First-principles data

strained cells' levels (r2SCAN, without spin-orbit coupling) run on Sc2SeS2 (Immm) finished: electron deformation potential = 3.2 eV
r²SCAN run on tetragonal Al2GaY (#123) finished: K_0 = 77 GPa
r²SCAN run on monoclinic TaNi2Nd3O9 (#14) finished: volume = 12.2 A^3/atom
r²SCAN run on Hf4Ni4Ga2SbAs (C2) finished: modulus of elasticity in shear = 86 GPa, E-modulus = 215 GPa